Simulation summary

According to DD-r²SCAN, Pt on Al's site in wurtzite AlN [P63mc] (in its lowest form at each charge) (remark: not checked against measurements) has an algebraically smallest eigenvalue of Pij, the elastic dipole tensor, in the 0 charge state (positive if the crystal expands) of 9.8 eV, a second-largest principal component of the elastic dipole tensor for charge state 0 (positive if the defect expands the lattice) of 9.8 eV and a highest principal component of the elastic dipole tensor, P_max (charge state 0, positive for expansion of the host) of 12.0 eV.
According to HSEsol, H_i in diamond (carbon) (charge-state-specific ground-state geometry) has a minimum principal component of the elastic dipole tensor, charge state -1, Fermi level at the valence band maximum (positive for expansion) of 2.5 eV, a middle of the three eigenvalues of the elastic dipole P, charge state q = -1, Fermi level pinned at the VBM, P > 0 for expansion of 2.5 eV and a most positive principal value of the elastic dipole tensor for charge state -1, Fermi level pinned at the VBM (positive for an expansive defect) of 42.4 eV.
According to HSE06, interstitial Mg in 4H-SiC [P63mc] (in the lowest form on its migration path) (remark: not checked against measurements) has a minimum principal component of the elastic dipole tensor, charge state +2, Fermi level at the valence band maximum (positive for expansion) of 6.1 eV, a middle of the three eigenvalues of the elastic dipole P, charge state q = +2, Fermi level pinned at the VBM, P > 0 for expansion of 18.9 eV and a most positive principal value of the elastic dipole tensor for charge state +2, Fermi level pinned at the VBM (positive for an expansive defect) of 18.9 eV.
At the r²SCAN level, Pd on Al's site in L12 Al3Sc [Pm-3m] (remark: not checked against measurements) shows an algebraically smallest eigenvalue of Pij, the elastic dipole tensor (positive if the crystal expands) of -2.3 eV, a P2, elastic dipole tensor eigenvalue with P1 ≤ P2 ≤ P3 (positive for expansion) of 0.1 eV and a largest principal value of the elastic dipole tensor (positive for lattice expansion) of 0.1 eV.
According to HSE06, N on O's site next to a vacancy of O in alpha-Al2O3 [R-3c] (in its lowest form at each charge) (remark: not checked against measurements) has a minimum principal component of the elastic dipole tensor, charge state +1, Fermi level at the valence band maximum (positive for expansion) of 0.7 eV, a middle of the three eigenvalues of the elastic dipole P, charge state q = +1, Fermi level pinned at the VBM, P > 0 for expansion of 6.7 eV and a most positive principal value of the elastic dipole tensor for charge state +1, Fermi level pinned at the VBM (positive for an expansive defect) of 15.2 eV.
According to DD-r²SCAN, the (B_Si + Si_i) complex in elemental silicon-I (charge-state-specific ground-state geometry) has a minimum principal component of the elastic dipole tensor, charge state +1, Fermi level at the valence band maximum (positive for expansion) of -3.9 eV, a middle of the three eigenvalues of the elastic dipole P, charge state q = +1, Fermi level pinned at the VBM, P > 0 for expansion of -1.2 eV and a most positive principal value of the elastic dipole tensor for charge state +1, Fermi level pinned at the VBM (positive for an expansive defect) of -1.2 eV.
According to r²SCAN, Sn_i in sinoite (disilicon dinitride oxide) (in the most stable geometry along its diffusion pathway) (remark: not checked against measurements) has a minimum principal component of the elastic dipole tensor, charge state +2, Fermi level at the valence band maximum (positive for expansion) of 1.9 eV, a middle of the three eigenvalues of the elastic dipole P, charge state q = +2, Fermi level pinned at the VBM, P > 0 for expansion of 2.4 eV and a most positive principal value of the elastic dipole tensor for charge state +2, Fermi level pinned at the VBM (positive for an expansive defect) of 10.2 eV.
At the DD-r²SCAN level, the (v_S + H_i) complex in zinc-blende ZnS [F-43m] (charge-state-specific ground-state geometry) (remark: not checked against measurements) shows a minimum principal component of the elastic dipole tensor, charge state -1, Fermi level at the valence band maximum (positive for expansion) of -8.5 eV, a middle of the three eigenvalues of the elastic dipole P, charge state q = -1, Fermi level pinned at the VBM, P > 0 for expansion of -8.1 eV and a most positive principal value of the elastic dipole tensor for charge state -1, Fermi level pinned at the VBM (positive for an expansive defect) of -1.2 eV.